Computed values

Q: What does r²SCAN give for Cu1 Mo1 N4 Zr2 (P-6m2, hexagonal) (remark: the magnetic order is undecided)?
A: The magnetic moment per atom is 0.10 μ_B/atom.

Task: estimate the r2SCAN+rVV10 result for ScCoPdIn (P4/nmm) (remark: the magnetic order is undecided).
Answer: magnetic moment per atom 0.00 μ_B/atom

Task: estimate the PBEsol result for Co2 Ga5 Li2 Rh2 (Cmcm, orthorhombic) (remark: the magnetic order is undecided).
Answer: magnetic moment per atom 0.23 μ_B/atom

Task: estimate the r²SCAN result for As2 Ba1 Ti1 (P4/nmm, tetragonal).
Answer: magnetic moment per atom 0.00 μ_B/atom

Q: What does r2SCAN+U give for Co1 Ga1 Nb1 O6 (P212121, orthorhombic)?
A: The magnetic moment per atom is 0.00 μ_B/atom.

Task: estimate the r²SCAN result for Au1 O4 Ta1 (Pbcm, orthorhombic).
Answer: magnetic moment per atom 0.00 μ_B/atom

Q: What does r2SCAN+U+rVV10 give for CuMoO4 (Pnma)?
A: The magnetic moment per atom is 0.00 μ_B/atom.

Task: estimate the r²SCAN result for C1 Ca1 Co1 (P21/c, monoclinic).
Answer: magnetic moment per atom 0.00 μ_B/atom

Task: estimate the r²SCAN result for Mo1 Nb2 Zn6 (P3m1, trigonal).
Answer: magnetic moment per atom 0.00 μ_B/atom

Q: What does r²SCAN give for C1 Ir2 Mn4 Zn2 (P4/mmm, tetragonal)?
A: The magnetic moment per atom is 1.50 μ_B/atom.

Task: estimate the r2SCAN+rVV10 result for Mg1 P5 Pt1 Sc3 (Cmcm, orthorhombic).
Answer: magnetic moment per atom 0.00 μ_B/atom

Q: What does r²SCAN give for B4 Ga2 La1 Nb3 (P-6m2, hexagonal)?
A: The magnetic moment per atom is 0.00 μ_B/atom.

Task: estimate the r²SCAN result for In3 O6 Sc1 (Ia-3, cubic).
Answer: magnetic moment per atom 0.00 μ_B/atom

Q: What does r²SCAN give for ordered Sc0.75In0.25N (P63/mmc, hexagonal)?
A: The magnetic moment per atom is 0.00 μ_B/atom.

Q: What does r2SCAN+rVV10 give for Se6 Ta1 V2 Zr1 (P63, hexagonal)?
A: The magnetic moment per atom is 0.01 μ_B/atom.

Task: estimate the r²SCAN result for O4 Si1 Zn2 (I-42d, tetragonal).
Answer: magnetic moment per atom 0.00 μ_B/atom

Task: estimate the r²SCAN result for C1 O2 (P42/mnm, tetragonal).
Answer: magnetic moment per atom 0.00 μ_B/atom

Task: estimate the r²SCAN result for Ni9 Pt1 (P4/mmm, tetragonal).
Answer: magnetic moment per atom 0.70 μ_B/atom

Task: estimate the HSEsol result for Cu3 Li4 Na7 Sn1 Te9 (C2221, orthorhombic).
Answer: magnetic moment per atom 0.00 μ_B/atom

Q: What does r²SCAN give for B1 N2 V1 (P63mc, hexagonal)?
A: The magnetic moment per atom is 0.00 μ_B/atom.

Task: estimate the r²SCAN result for Bi1 Se5 Sr2 Y1 (C2/m, monoclinic).
Answer: magnetic moment per atom 0.00 μ_B/atom

Q: What does r2SCAN+rVV10 give for Au2 F6 O2 (P21, monoclinic) (remark: the magnetic order is undecided)?
A: The magnetic moment per atom is 0.03 μ_B/atom.

Q: What does r2SCAN+rVV10 give for Ge3Se4 (R-3m)?
A: The magnetic moment per atom is 0.00 μ_B/atom.

Task: estimate the r2SCAN+rVV10 result for Ag12 Au3 Cu1 S2 Te6 (R32, rhombohedral).
Answer: magnetic moment per atom 0.00 μ_B/atom

Task: estimate the r²SCAN result for Al2 Ga3 Mn7 (P4/mmm, tetragonal).
Answer: magnetic moment per atom 0.00 μ_B/atom

Task: estimate the r2SCAN+rVV10 result for C2 Hf1 N5 Sc1 (P-1, triclinic).
Answer: magnetic moment per atom 0.00 μ_B/atom

Task: estimate the r2SCAN+U result for Ba1 Fe1 K1 Mn1 O9 P1 V1 (C2/m, monoclinic).
Answer: magnetic moment per atom 0.00 μ_B/atom

Q: What does r²SCAN give for Mg1 S4 Tb2 (Fd-3m, cubic) (remark: 4f moments left out)?
A: The magnetic moment per atom is 0.00 μ_B/atom.

Task: estimate the r²SCAN result for Co9 Nb6 Sb8 (F-43m, cubic).
Answer: magnetic moment per atom 0.00 μ_B/atom

Q: What does r2SCAN+rVV10 give for Ge2 S6 Te1 (C2, monoclinic)?
A: The magnetic moment per atom is 0.00 μ_B/atom.

Task: estimate the r²SCAN result for C1 K3 Na1 O3 S1 Se1 (P31m, trigonal).
Answer: magnetic moment per atom 0.00 μ_B/atom

Q: What does r2SCAN+rVV10 give for ZnIn2SnSb4 (P-42c)?
A: The magnetic moment per atom is 0.00 μ_B/atom.